SevenNet-l3i5+D3(BJ) (machine-learned potential) gives a neutral cadmium vacancy (V_Cd) in Cd2SeTe in P-4m2, #115 (pure-element reservoirs, 32-atom supercell) a formation energy of 1.64 eV. rSCAN gives a neutral germanium vacancy (V_Ge) (site 1 of 2) in SnGeSiN4 in Pm, #6 (pure-element reservoirs, 28-atom supercell) (remark: doubtful: it includes the strain energy of another functional's geometry) a formation energy of 8.83 eV. DFT (PBEsol) gives a neutral As interstitial in GaAs in R-3m (28-atom cell, As-rich) a formation energy of 2.35 eV. DFT (PBEsol) gives a neutral N vacancy (next to 3 Ga and 1 In) in InGaN2 in P3m1 (36-atom cell, from the pure elements) a formation energy of 2.63 eV.